First-principles data

| Compound | System | Functional | Remark | Result |
|---|---|---|---|---|
| reaction AlH2(Cp)* → AlH(Cp)* + H* on Al/Rh-terminated RhAl(110) | - | optB88-vdW//rev-vdW-DF2 | the same calculation in rev-vdW-DF2 missed its lab check | barrier height from the adsorbed reactant to the transition state 0.07 eV; transition-state energy relative to the gas-phase reactant -2.96 eV |
| CH$_4$* → CH$_3$* + H* on Rh(111) precovered with 4.0 CHC/nm² | 1.01 nm² cell | optB88-vdW//rev-vdW-DF2 | the same calculation in rev-vdW-DF2 missed its lab check on clean surfaces' barriers; the surface itself rearranges; the layer rearranges into a lower form than its reference | barrier height from the adsorbed reactant to the transition state 0.88 eV; reverse E$_a$ relative to isolated adsorbed products 0.64 eV; transition-state energy relative to the gas-phase reactant 0.59 eV; coverage-induced shift of the transition-state energy from its clean-surface value, both relative to the gas phase 0.06 eV |
| scission of CH$_2$NH$_2$* into CH$_2$NH* and H* on the (100) face of the δ phase of Ni$_2$Si terminated by Ni (axes b < a < c) | - | r²SCAN+rVV10//rev-vdW-DF2 | the same calculation in rev-vdW-DF2 missed its lab check | barrier height from the adsorbed reactant to the transition state 1.15 eV |
| the reaction SiH3OCH(CH2N(CH3)2)(CH3)* → dmap* + SiH3* on Ni/Si-terminated NiSi(111) | dmap: 1-dimethylamino-2-propoxide | rev-vdW-DF2 | this method missed its lab check; the path may rise further; it probably has a faster way to split; only an estimate, as no saddle converged | barrier height from the adsorbed reactant to the transition state 0.49 eV; transition-state energy relative to the gas-phase reactant -0.65 eV |
| transfer of one fluorine atom from adsorbed Mo(NH$_2$)F$_2$ to the Mo/N-terminated β-Mo$_2$N(001) surface to leave adsorbed Mo(NH$_2$)F | - | r²SCAN+rVV10//rev-vdW-DF2 | the same calculation in rev-vdW-DF2 missed its lab check | barrier height from the adsorbed reactant to the transition state 0.56 eV |
| reaction cyclo[C(CH3)CH2CH2CHCH]* → MeCpH* + H* on Pt(111) | MeCpH: 1-methylcyclopentadiene | optB88-vdW//rev-vdW-DF2 | the same calculation in rev-vdW-DF2 missed its lab check | barrier height from the adsorbed reactant to the transition state 0.81 eV |
| *C$_2$H$_2$ → *CHC + *H on t-WSi$_2$(112) (tetragonal phase, Si-terminated) | - | RPBE//rev-vdW-DF2 | - | barrier height from the adsorbed reactant to the transition state 0.91 eV; transition-state energy relative to the gas-phase reactant -0.68 eV |
| MoOCl$_4$* → MoOCl$_3$* + Cl* on Si-terminated tetragonal MoSi$_2$(112) with 16.9 preadsorbed Si atoms/nm² | 1.24 nm² cell | r²SCAN+rVV10//rev-vdW-DF2 | the same calculation in rev-vdW-DF2 missed its lab check on clean surfaces' barriers; the surface itself rearranges; the layer rearranges into a lower form than its reference; the layer has a lower arrangement that the search missed; the saddle has no imaginary mode on a rigid slab; counts from the reactant's rearranged layer; the saddle is mainly another motion than the bond's breaking | barrier height from the adsorbed reactant to the transition state 0.33 eV |
| reaction Rh(C2H4)2(Cp)* → Rh(C2H4)2* + (Cp)* on Si-terminated MnP-type RhSi(011) (axes b < a < c) | - | rev-vdW-DF2 | this method missed its lab check; DFT didn't follow the whole path; the saddle is mainly another motion than the bond's breaking | barrier height from the adsorbed reactant to the transition state 0.61 eV; transition-state energy relative to the gas-phase reactant -0.35 eV |
| the reaction Mo(CH2CHCH2)Cp(CO)2* → MoCp(CO)2* + CH2CHCH2* on Mo(110) precovered with 1.1 (Cp) per nm² | 1.75 nm² cell | optB88-vdW//rev-vdW-DF2 | the same calculation in rev-vdW-DF2 missed its lab check on clean surfaces' barriers; it may split as it lands; the saddle has no imaginary mode on a rigid slab | barrier height from the adsorbed reactant to the transition state 0.04 eV |
| F-transfer step from adsorbed BF$_3$ to the Ir(211) surface, BF$_3$* → BF$_2$* + F* | - | optB88-vdW//rev-vdW-DF2 | the same calculation in rev-vdW-DF2 missed its lab check | barrier height from the adsorbed reactant to the transition state 0.39 eV; transition-state energy relative to the gas-phase reactant 0.08 eV |
| H-transfer step from adsorbed CH$_3$N(CH)CH$_2$CN(CH$_3$)CH$_3$ to the Ni(111) surface, CH$_3$N(CH)CH$_2$CN(CH$_3$)CH$_3$* → CH$_3$N(C)CH$_2$CN(CH$_3$)CH$_3$* + H* | - | optB88-vdW//rev-vdW-DF2 | the same calculation in rev-vdW-DF2 missed its lab check | barrier height from the adsorbed reactant to the transition state 0.36 eV |